Simulation summary

MoCl₅* + B* → MoCl₄* + BCl* on Mo(111) was studied in rev-vdW-DF2 (remark: this method puts whole depositions too far uphill), where its ΔE_rxn (species adsorbed separately) equals 0.13 eV.

the reaction CH2NH2* → CH2* + NH2* on Ru(10-11) was studied in optB88-vdW//rev-vdW-DF2 (remark: not checked against measurements), where its ΔE_rxn (species adsorbed separately) equals -0.68 eV.